Computed values

We ran HSE06+D3(BJ) on a neutral Sc_Hf center (site 1 of 2) in monoclinic ScHf3Te8 (C2/m, no. 12) (24-atom supercell, referenced to the pure elements) (remark: doubtful: it includes the strain energy of another functional's geometry) and found that its E_f is -0.19 eV. When a neutral V_Au center (next to 6 Ag and 6 Au) in tetragonal Au2Ag (I41/amd, no. 141) (24-atom host supercell, Ag-rich regime) is calculated with optB88-vdW (remark: doubtful: it includes the strain energy of another functional's geometry), the E_f is 0.64 eV.